First-principles data

SrNiTeO6 (P312) | HSE06 | calculated band gap Eg 3.22 eV